Calculated properties

a dititanium oxide (10-10)/Mn2Au(110) stack was studied in r2SCAN+rVV10, where its ideal work of separation equals 3.67 J/m^2, its d_min (film–substrate) equals 2.60 angstrom and its CPD equals -1.04 eV.

Within r2SCAN+rVV10 with HSE06 band edges, B13C2(0001) on silicon diselenide (100) (remark: this method failed a lab check: a barrier's change between two metals on one substrate) is found to have a Schottky barrier Φ_n of 0.94 eV and a Schottky barrier Φ_p of 1.72 eV.

Within r2SCAN+rVV10, a magnesium fluoride (110)/aluminum nitride (10-10) stack is found to have an ideal work of separation of 1.59 J/m^2, a d_min (film–substrate) of 1.79 angstrom and a dipole potential step across the interface of 0.25 eV.

Within dielectric-dependent PBE0, amorphous Si0.9Mg0.1O1.9 on monolayer MoS2 (remark: a learned potential made the glass; this method failed its lab check) is found to have a calculated insulator bandgap E_g of 8.866 eV.

the LaSc0.5Al0.5O3/La0.5Y0.5Al0.5Sc0.5O3 heterojunction on La0.5Y0.5Al0.5Sc0.5O3(001) was studied in a dielectric-dependent hybrid + SOC (remark: this method failed a lab check: barrier for electrons), where its band offset CBM(La0.5Y0.5Al0.5Sc0.5O3) − CBM(LaAl0.5Sc0.5O3) equals 0.148 eV.

Os on Ge(111) was studied in r²SCAN, where its specific interface energy γ_i equals 1.58 J/m^2.

Within r2SCAN+rVV10, alumina(11−20) (corundum structure) covered by tin(100) is found to have an interfacial separation of 2.54 angstrom.

Within r2SCAN+rVV10 with HSE06 band edges, yttrium oxyfluoride (0001) (rhombohedral oxyfluoride type) covered by barium(110) is found to have a Schottky barrier Φ_n of 0.91 eV.

Ni-site Pd at the interface of NiSi0.5Ge0.5(010) with Si0.5Ge0.5(001) (1.62×10¹⁴/cm²) was studied in r²SCAN (remark: an idealized interface; this method failed its lab check), where its electron SBH equals 0.52 eV and its Schottky barrier height to p-type material, φ_Bp equals 0.08 eV.

VNi3(112) on silica(101) (I-42d) was studied in r2SCAN+rVV10 with HSE06 band edges (remark: this method failed a lab check: a barrier's change between two metals on one substrate), where its Schottky barrier Φ_n equals 3.04 eV and its Schottky barrier Φ_p equals 4.79 eV.

strontium(0001) on germanium selenide (001) was studied in r2SCAN+rVV10 with HSE06 band edges (remark: this method failed a lab check: a barrier's change between two metals on one substrate), where its Schottky barrier Φ_n equals 0.75 eV and its Schottky barrier Φ_p equals 0.59 eV.

Within r2SCAN+rVV10, R-3m LiPb(01-12) on P42/mnm MoO2(100) is found to have an ideal work of separation of 1.27 J/m^2, a d_min (film–substrate) of 1.82 angstrom and a CPD of -2.39 eV.